Simulation summary

Crystal; Symmetry; System; Method; Remark; Result
rhombohedral PbCrF₆; R-3; -; PBEsol; -; "density of electronic states g(E) within roughly 0.2 eV on either side of the Fermi level 0.866 states/eV per atom; spin polarization near the Fermi level 100 %; Voigt–Reuss–Hill shear modulus 10.21 GPa; Young's modulus (Voigt–Reuss–Hill average) 23.03 GPa; elastic constant C11 21.24 GPa; elastic constant C12 -3.44 GPa"
orthorhombic HfTiN₂; Pmmn; -; r2SCAN; -; density of electronic states g(E) within roughly 0.2 eV on either side of the Fermi level 0.355 states/eV per atom
monoclinic ZrTa₂Nb₂; C2/m; -; PBEsol; -; "density of electronic states g(E) within roughly 0.2 eV on either side of the Fermi level 1.547 states/eV per atom; Voigt–Reuss–Hill shear modulus 39.60 GPa; Young's modulus (Voigt–Reuss–Hill average) 110.0 GPa; νH 0.388; speed of sound (longitudinal, polycrystalline) 4.331 km s⁻¹; polycrystalline transverse sound velocity 1.850 km s⁻¹"
SnGeSi; P-3m1; +1.5% biaxial strain in the (0001) plane; HLE17; -; density of electronic states g(E) within roughly 0.2 eV on either side of the Fermi level 0.033 states/eV per atom
tetragonal Sc₃VRu₄; P4/mmm; -; LDA (VWN); -; density of electronic states g(E) within roughly 0.2 eV on either side of the Fermi level 0.524 states/eV per atom
orthorhombic TiInSi; Cmcm; -; HSE06; -; density of electronic states g(E) within roughly 0.2 eV on either side of the Fermi level 0.327 states/eV per atom
tetragonal HfAuAg; I4mm; -; LAK; -; "density of electronic states g(E) within roughly 0.2 eV on either side of the Fermi level 0.556 states/eV per atom; mean magnitude of the group velocity on the Fermi surface 2.502 10⁵ m/s"
cubic LiCu₃; Pm-3m; -; LAK; -; density of electronic states g(E) within roughly 0.2 eV on either side of the Fermi level 0.346 states/eV per atom
trigonal Sc₂HfIr₂; P-3m1; -; BLYP; -; density of electronic states g(E) within roughly 0.2 eV on either side of the Fermi level 0.616 states/eV per atom
tetragonal BaSn₃Pd; I4mm; -; SCAN+rVV10; -; density of electronic states g(E) within roughly 0.2 eV on either side of the Fermi level 0.329 states/eV per atom
cubic GdMnCo₄; F-43m; -; PBEsol; not the ground state; "density of electronic states g(E) within roughly 0.2 eV on either side of the Fermi level 1.226 states/eV per atom; spin polarization near the Fermi level -72.16 %; maximum local spin moment 6.816 μB"
hexagonal PtIr₂Cu₃; P-6m2; +1.5% biaxial strain in the (0001) plane; optB88-vdW; -; "density of electronic states g(E) within roughly 0.2 eV on either side of the Fermi level 1.178 states/eV per atom; strain energy 8.474 meV/atom; average in-plane normal stress (+ tensile, − compressive) 6.054 GPa"